LAK + Landauer transport run on Si at the Σ5 (310)[001] symmetric tilt grain boundary of Al (fcc), substituting for Al, 3.96 solute atoms per nm² (remark: the same calculation in r2SCAN missed its lab check on pure metals' clean boundaries; may not be converged) finished: impurity-induced excess boundary resistance (resistance × area) = 0.029 fΩ m², specific resistance (resistance × area) = 0.379 fΩ m², average electron reflection coefficient = 34.8 %, area-normalised Landauer conductance, G/A = 0.9192 ×10¹⁵ S/m²
ωB97X-D3(BJ) run on gaseous PI3⁻, doublet, anion of: phosphorus triiodide finished: zero-point energy E_ZP = 0.056 eV
PBEsol on HSE06 geometries run on wurtzite GaN, iron–hydrogen complex (Fe_Ga–H_i), charge +1, spin 5/2, about C3v symmetry, nucleus: H with 1 N at 1.01 Å and 1 Fe at 2.04 Å, part of the defect, 2.04 Å from the atom with the most spin finished: ¹H isotropic hyperfine coupling constant = -1.35 MHz, electron–nuclear dipolar coupling A_dip of ¹H (A∥ = A_iso + 2A_dip) = 8.42 MHz, site spin magnetisation (Voronoi-cell integration) = 0.051 electrons
r²SCAN+rVV10 run on P42/nmc tetragonal HfO2:(Sc,F), Sc on 3.12% of cation sites, F on 1.56% of anion sites, stress-free, one quasi-random Hf31ScO63F cell finished: calculated density = 10.390 g/cc, effective polar-mode frequency = 129 cm⁻¹
RPBE//rev-vdW-DF2 run on reaction Rh(EtCp)(chd)* + O* → Rh(cyclo[CH2CHCHCHCHCH])(EtCp)* + OH* on Rh(111), chd: 1,3-cyclohexadiene (remark: this method puts whole depositions too far uphill) finished: surface reaction energy ΔE, each adsorbate in its own cell = -0.62 eV
LAK on r²SCAN geometries run on amorphous In-Ga-Zn oxide (In:Ga:Zn = 3:1:2), In atom (bonded to 5 O; 3.74 Å from the defect) at an O vacancy holding two H (charge +2; as one H on metal and a hydroxyl; the missing O was bonded to 2 In and 1 Ga; nearest metals In at 2.1 Å, In at 2.4 Å, Ga at 2.4 Å, Ga at 3.2 Å and Zn at 3.5 Å) (remark: such values missed their lab check, which had only other elements; a learned potential made the glass) finished: nuclear quadrupole interaction constant C_Q(¹¹⁵In) = -360 MHz
transition-state theory on r²SCAN+rVV10 run on bare Ru(0001), reaction SiH3(NiPr2) → SiH2(NiPr2)* + H* (SiH3(NiPr2) = (diisopropylamino)silane) at a full inhibitor layer of butanethiol (bound by BuSH → C4H9S* + ½ H2; 5.7 per nm²), 1.57 nm² cell, gas at 10 Pa (remark: not checked against measurements; from a constrained structure, not a true saddle; with estimated vibrations) finished: Arrhenius activation energy of the surface reaction starting from the adsorbed state at 250 °C = 4.85 eV, log10 of the prefactor of the reaction from the adsorbed state in s⁻¹ at 250 °C = 12.7, log10 of the forward rate constant from the adsorbed state (s⁻¹) at 250 °C = -34.0, decadic logarithm of the reaction probability per incident molecule at 250 °C = -48.9
rev-vdW-DF2//r²SCAN+rVV10 run on 1,2,4-triazole adsorbed on diamond(100)-(2×1), with one H on each dimer atom, coverage 0.99 per nm², intact (remark: not checked against measurements) finished: adsorption energy, defined as E(adsorbate/surface) − E(surface) − E(free adsorbate) = -0.29 eV
LC-ωPBE-D3(BJ)/SMD//B3LYP-D4 run on In-As bond oxidation in an aqueous medium with Br2 as the oxidizing agent (InAs represented by an InCl2(H2O)-AsH2 cluster), 3 further explicit waters, etchant at 1 mol/L, one-step oxidation (remark: this method missed its lab check; includes the metal's uptake of water; the metal may hold too few waters) finished: ΔG(separated reactants → reactant complex) at 25 °C = 12.3 kJ mol⁻¹, ΔG_PC relative to isolated reactants (T = 25 °C) = -200.1 kJ mol⁻¹
optB88-vdW//rev-vdW-DF2 run on reaction MoO2(acac)2* → MoO(acac)2* + O* on Mo(321), acac: acetylacetonate (remark: the same calculation in rev-vdW-DF2 missed its lab check; the barrier may be far too high, as the path may not begin at the reactant's lowest pose) finished: activation energy from the adsorbed reactant = 1.37 eV, transition-state energy referenced to the vapour-phase reactant = -5.17 eV
r²SCAN with a full core hole run on a-InGaZnO4 (low density, 4.75 g/cc), hydroxyl's O at interstitial H (charge +1) (remark: such values missed their lab check; a learned potential made the glass; some sites include a lasting rearrangement of the glass) finished: site-averaged O K-edge NEXAFS centroid for the 3 atoms with a first coordination shell of 2 In and 1 Zn (528–548 eV window, 1 eV broadening, calibrated to the experimental peak position of ZnO) = 538.86 eV, site-averaged O K-edge NEXAFS centroid for the 6 atoms with a first coordination shell of 1 In and 2 Zn (528–548 eV window, 1 eV broadening, calibrated to the experimental peak position of ZnO) = 539.28 eV, mean change in the oxygen K-edge X-ray absorption onset energy of the same atom on introducing the defect (16 sites) = 1.91 eV, O K-edge absorption onset shift relative to the same atom without the defect, minimum over 16 sites = 1.10 eV, O K-edge XANES onset shift vs. the same atom without the defect (max of 16 sites) = 2.60 eV, spread (1 s.d.) of the X-ray absorption onset shift at the oxygen K edge among 16 sites = 0.51 eV
RPBE run on NO adsorbate on a clean TiSi2(001) substrate (C54 phase), coverage 0.64 per nm², reacted: split into N (on Si and Ti) and O (on Si and Ti), 1 N-O bond opened (remark: not checked against measurements; the thin slab distorts; the surface is metastable, as it has a lower form; other products may be lower) finished: adsorption energy of the reacted state relative to the gas-phase molecule (negative if exothermic) = -5.62 eV